DFT results

[MACE-MPA-0+D3(BJ) (machine-learned potential)] Ga₃AlSb₄ [P-43m], ε_biax = -2.4% in the (110) plane: energy relative to the unstrained cell = 11.47 meV/atom, mean in-plane stress, positive in tension = -2.700 GPa
[DFT (PBE)] B1 RbCl, ε_biax = -1.5% in the (001) plane: energy relative to the unstrained cell = 2.009 meV/atom, mean in-plane stress, positive in tension = -0.599 GPa
[PET-MAD-S 1.6 (machine-learned potential)] cubic LaAlO3 [Pm-3m], +0.8% biaxial strain in the (001) plane: energy relative to the unstrained cell = 1.618 meV/atom, mean in-plane stress, positive in tension = 2.942 GPa
[DFT (PBE)] wurtzite AlP, biaxially strained by +2% in the (0001) plane, cell otherwise fixed: energy relative to the unstrained cell = 10.17 meV/atom, mean in-plane stress, positive in tension = 3.679 GPa
[MACE-MPA-0 (machine-learned potential)] MoNbS₃Se, free-standing 2D crystal, εxx = +1.5%, other strain components zero, x ∥ shortest lattice vector: energy relative to the unstrained cell = 2.136 meV/atom, uniaxial stress, positive in tension = 1.450 N/m
[rigid-ion Morse (force field)] rutile SnO₂ [P4₂/mnm], +3.6% [001]/[100] shear strain: energy relative to the unstrained cell = 6.067 meV/atom, shear stress = 4.507 GPa
[DFT-LDA] Pb₆S₃SeTe₂ [C2/m], ε_biax = +0.5% in the (100) plane: energy relative to the unstrained cell = 0.490 meV/atom, mean in-plane stress, positive in tension = 0.562 GPa
[DFT (PBE)] NbTaLi₂O₆ [R3], biaxially strained by +2.4% in the (0001) plane, cell otherwise fixed: energy relative to the unstrained cell = 8.941 meV/atom, mean in-plane stress, positive in tension = 5.237 GPa
[DFT (PBEsol)] TaLaBa₂O₆ [R-3], ε_biax = +1% in the (0001) plane: energy relative to the unstrained cell = 2.168 meV/atom, mean in-plane stress, positive in tension = 2.276 GPa
[DFT-LDA] cubic SrF2 [Fm-3m], -2.25% biaxial strain in the (001) plane, other dimensions held: energy relative to the unstrained cell = 9.998 meV/atom, mean in-plane stress, positive in tension = -4.953 GPa
[PET-OMat-S (machine-learned potential)] NbTaC₂ [P4/mmm], uniaxial strain ∥ [110]: -0.75%: energy relative to the unstrained cell = 1.151 meV/atom, uniaxial stress, positive in tension = -4.416 GPa
[DFT-LDA] CaMgF4 [Cmmm], +1.2% uniaxial strain along [100]: energy relative to the unstrained cell = 0.625 meV/atom, uniaxial stress, positive in tension = 1.712 GPa
[MACE-MPA-0 (machine-learned potential)] TaW2 [Fmmm], -2.4% biaxial strain in the (001) plane: energy relative to the unstrained cell = 31.33 meV/atom, mean in-plane stress, positive in tension = -12.89 GPa
[Tersoff (force field)] alpha-quartz SiO₂, ε_biax = -3% in the (0001) plane: energy relative to the unstrained cell = 8.286 meV/atom, mean in-plane stress, positive in tension = -3.233 GPa
[DFT (PBEsol)] SnZnHgS₄ [I-4], uniaxial strain ∥ [110]: -4.5%: energy relative to the unstrained cell = 6.828 meV/atom, uniaxial stress, positive in tension = -2.022 GPa
[DFT (PBEsol)] TiZrPb₂O₆ [I4mm], ε_biax = -1.5% in the (001) plane: energy relative to the unstrained cell = 4.062 meV/atom, mean in-plane stress, positive in tension = -2.999 GPa